Simulation summary

Calculations on a self-supporting film (orientation (110), thickness 3.04 nm) of AlNi (Pm-3m) (15 atomic planes, ordered array of 8.6 F adatoms per nm² on the upper surface, at 300 K, current flow in the [001] direction) with RPBE on rescaled r²SCAN geometries (remark: not checked against measurements) yield a ballistic conductance per width of 32.6 G₀/nm, a ballistic conductance per cross-sectional area of 0.817 ×10¹⁵ S/m², a ratio to the bulk's ballistic conductance per area of 0.846, a ratio to the bulk's conductivity (at the same constant relaxation time) of 0.678 and a ratio to the clean film's ballistic conductance (along the same crystal direction) of 0.882.
Calculations on a self-supporting film (orientation (001), thickness 0.32 nm) of RhSi (Pnma) (4-atomic-layer slab, both surfaces Si-terminated, unrelaxed spacing of 0.93 Å to the subsurface Rh layer, T = 300 K, transport along [100]) with PBEsol on rescaled r²SCAN geometries (remark: not checked against measurements; the relaxation wasn't fully converged; functionals differ widely on its moments) yield a ballistic conductance per width (Fermi level shifted by -0.2 eV) of 2.06 G₀/nm, a ballistic conductance per width (Fermi level shifted by -0.1 eV) of 3.83 G₀/nm, a ballistic conductance per width (Fermi level shifted by +0.1 eV) of 4.55 G₀/nm and a ballistic conductance per width (Fermi level shifted by +0.2 eV) of 3.75 G₀/nm.
Calculations on a self-supporting film (orientation (110), thickness 1.09 nm) of Ir (Fm-3m) (8 atomic planes, ordered array of 9.5 H adatoms per nm² on the upper surface, at 300 K, current flow in the [1-10] direction) with RPBE on rescaled r²SCAN geometries (remark: not checked against measurements) yield a ballistic conductance per width of 22.6 G₀/nm, a ballistic conductance per cross-sectional area of 1.59 ×10¹⁵ S/m², a ratio to the bulk's ballistic conductance per area of 0.800 and a ratio to the bulk's conductivity (at the same constant relaxation time) of 0.535.
With RPBE on rescaled r²SCAN geometries, we obtain for a self-supporting film (orientation (100), thickness 1.07 nm) of Cu (Fm-3m) (6 atomic planes, ordered array of 7.8 F adatoms per nm² on the upper surface, at 300 K, current flow in the [011] direction) (remark: not checked against measurements) a ballistic conductance per width of 7.92 G₀/nm, a ballistic conductance per cross-sectional area of 0.557 ×10¹⁵ S/m², a ratio to the bulk's ballistic conductance per area of 0.498, a ratio to the bulk's conductivity (at the same constant relaxation time) of 0.389 and a ratio to the clean film's ballistic conductance (along the same crystal direction) of 0.507.